Within r²SCAN, a neutral La-on-In antisite in CaLaRh4In2 in P-6m2 (32-atom cell) is found to have an electronic DOS in a window of about ±0.4 eV centered on the Fermi energy of 0.627 states/eV per atom.
SmCoSi3 in Fmm2 was studied in HSE03, where its electronic DOS in a window of about ±0.4 eV centered on the Fermi energy equals 0.393 states/eV per atom and its highest spin moment of any atom equals 5.288 μB.
Within r2SCAN+D3(BJ), Zr2TaNbTe8 in P-3m1 is found to have an electronic DOS in a window of about ±0.4 eV centered on the Fermi energy of 0.463 states/eV per atom.
Within HSEsol, Mg_{Pt} in Cu3Au-type MnPt3 (1 of 24 replaced) is found to have an electronic DOS in a window of about ±0.4 eV centered on the Fermi energy of 0.458 states/eV per atom, an electron spin polarization in an energy window around EF of 6.28 % and a highest spin moment of any atom of 4.296 μB.
Within r²SCAN, Co_{Rh} in trigonal Y3IrRhPtZn3 in P3 (1 of 6 replaced) is found to have an electronic DOS in a window of about ±0.4 eV centered on the Fermi energy of 0.530 states/eV per atom.
Within HSE, Au_{Co} in rhombohedral Nb3Mo3CoAl in R3 (1 of 4 replaced) is found to have an electronic DOS in a window of about ±0.4 eV centered on the Fermi energy of 0.654 states/eV per atom, an electron spin polarization in an energy window around EF of 6.43 %, a net μ_spin per cell of 8.549 μB and a highest spin moment of any atom of 2.236 μB.
Au substituting for Ir in IrGe4 in P3121 (1 in 6) was studied in r2SCAN+rVV10, where its electronic DOS in a window of about ±0.4 eV centered on the Fermi energy equals 0.195 states/eV per atom.
Within r²SCAN, a neutral W vacancy (site 3 of 3) in Nb2W3MoC6 in Pmm2 (48-atom cell) is found to have an electronic DOS in a window of about ±0.4 eV centered on the Fermi energy of 0.414 states/eV per atom.
Vac_{Co}⁰ in tetragonal Fe6CoSi in P4/mmm (cell size N_atoms = 32) was studied in GGA-PBEsol, where its electronic DOS in a window of about ±0.4 eV centered on the Fermi energy equals 0.910 states/eV per atom, its electron spin polarization in an energy window around EF equals -11.39 %, its net μ_spin per cell equals 55.51 μB and its highest spin moment of any atom equals 2.347 μB.
Ge_{C} in cubic Mn3SnC in Pm-3m (1 of 8 replaced) was studied in DFT-LDA, where its electronic DOS in a window of about ±0.4 eV centered on the Fermi energy equals 1.199 states/eV per atom, its electron spin polarization in an energy window around EF equals -27.54 % and its highest spin moment of any atom equals 2.910 μB.
Within HSE, Hf substituting for Nb (16-fold site) in Be3Nb in R-3m (1 in 12) (remark: doubtful: the average over energy may be far from the value at the Fermi level itself, and can even change the other way) is found to have an electronic DOS in a window of about ±0.4 eV centered on the Fermi energy of 0.216 states/eV per atom.
In_{Sn} (site 2 of 3) in trigonal Sn5Te7 in P-3m1 (1 of 15 replaced) was studied in r2SCAN+rVV10, where its electronic DOS in a window of about ±0.4 eV centered on the Fermi energy equals 0.449 states/eV per atom.
Pt_{Pd} in B19 TiPd (1 of 16 replaced) was studied in HSE (remark: doubtful: the cells may differ in a second way, such as a distortion that only some of them made, so their differences needn't come from the stated change), where its electronic DOS in a window of about ±0.4 eV centered on the Fermi energy equals 0.664 states/eV per atom.
Within BEEF-vdW, Pd_{Ni} (4-fold site) in tetragonal Sr2IrNi3Sn4 in P-4m2 (1 of 12 replaced) is found to have an electronic DOS in a window of about ±0.4 eV centered on the Fermi energy of 0.607 states/eV per atom.
Within HSE, Li substituting for Ag in Au4Ag in I4/mmm (1 in 5) is found to have an electronic DOS in a window of about ±0.4 eV centered on the Fermi energy of 0.214 states/eV per atom.
Within DFT-LDA, Hg_{Zn} in cubic Au7Zn in Fm-3m (1 of 4 replaced) is found to have an electronic DOS in a window of about ±0.4 eV centered on the Fermi energy of 0.317 states/eV per atom.
Within r²SCAN, orthorhombic Hf2V2C3N in Pmmm is found to have an electronic DOS in a window of about ±0.4 eV centered on the Fermi energy of 0.522 states/eV per atom.
Within HSE, a neutral N vacancy in Ti3ZnCN in P-3m1 (48-atom cell) is found to have an electronic DOS in a window of about ±0.4 eV centered on the Fermi energy of 0.353 states/eV per atom.
Within HSE, tetragonal Sr2MgGa3Sn4 in P-4m2 is found to have an electronic DOS in a window of about ±0.4 eV centered on the Fermi energy of 0.288 states/eV per atom.
Within r²SCAN, Vac_{Ti}⁰ (12-fold site) in rhombohedral TiW in R3 (cell size N_atoms = 32) (remark: doubtful: the average over energy may be far from the value at the Fermi level itself, and can even change the other way) is found to have an electronic DOS in a window of about ±0.4 eV centered on the Fermi energy of 0.952 states/eV per atom.
Ge_{Cu}⁰ (4-fold site) in tetragonal Y2Cu3GaGe4 in P-4m2 (cell size N_atoms = 30) was studied in HSE, where its electronic DOS in a window of about ±0.4 eV centered on the Fermi energy equals 0.245 states/eV per atom.
Within HSE, Ag substituting for Au in CaLaAuZn in F-43m (1 in 8) is found to have an electronic DOS in a window of about ±0.4 eV centered on the Fermi energy of 0.576 states/eV per atom.
Within HSE, Vac_{S}⁰ in orthorhombic In3AsS2 in Immm (cell size N_atoms = 30) is found to have an electronic DOS in a window of about ±0.4 eV centered on the Fermi energy of 0.228 states/eV per atom.
Within GGA-PBEsol, Ga_{Au} in orthorhombic Ba2AuZn3 in Fmmm (1 of 4 replaced) is found to have an electronic DOS in a window of about ±0.4 eV centered on the Fermi energy of 0.681 states/eV per atom.
As substituting for Si (next to 4 Mo, 1 Si and 4 Ti) in Ti2Mo3Si4 in P21/c (1 in 16) was studied in r2SCAN+SOC, where its electronic DOS in a window of about ±0.4 eV centered on the Fermi energy equals 0.668 states/eV per atom.
Vac_{N}⁰ (site 1 of 2) in rhombohedral Sc2N in R-3m (cell size N_atoms = 24) was studied in GGA-PBEsol, where its electronic DOS in a window of about ±0.4 eV centered on the Fermi energy equals 0.929 states/eV per atom.
Ca substituting for Mg in MgW2O6 in Pmn21 (1 in 4) was studied in HSE, where its electronic DOS in a window of about ±0.4 eV centered on the Fermi energy equals 0.229 states/eV per atom.
hexagonal Hf4AuGeN2 in P-6m2 was studied in OFR2, where its electronic DOS in a window of about ±0.4 eV centered on the Fermi energy equals 0.393 states/eV per atom.
Vac_{Y}⁰ in orthorhombic YNiCu in Pmma (cell size N_atoms = 24) was studied in DFT-LDA, where its electronic DOS in a window of about ±0.4 eV centered on the Fermi energy equals 0.686 states/eV per atom.
Hf_{i}⁰ in triclinic Hf2Ta2C3 in P-1 (cell size N_atoms = 35) was studied in HSE12s, where its electronic DOS in a window of about ±0.4 eV centered on the Fermi energy equals 0.258 states/eV per atom.
Within r²SCAN, a neutral Co interstitial in CoPdO3 in R-3 (40-atom cell) is found to have an electronic DOS in a window of about ±0.4 eV centered on the Fermi energy of 0.668 states/eV per atom.
Within r²SCAN, a neutral Ni vacancy (next to 8 Ni and 4 Ta) in TaNi6In in P4/mmm (32-atom cell) (remark: doubtful: the average over energy may be far from the value at the Fermi level itself, and can even change the other way) is found to have an electronic DOS in a window of about ±0.4 eV centered on the Fermi energy of 0.428 states/eV per atom.